Calculated properties

* intermetallic Hg4AgPd4 (No. 139): r2SCAN density of states within about 0.4 eV of the Fermi energy 0.289 states/eV per atom
* CaAgTaS4 (Cmcm), Sb substituting for Ca, 1 in 4: r2SCAN cell parameter a 7.643 Å, lattice constant b 11.50 Å, c lattice constant 8.049 Å, average bond length at the dopant site (6 nearest neighbors) 2.835 Å, relative change in volume per atom 0.074 %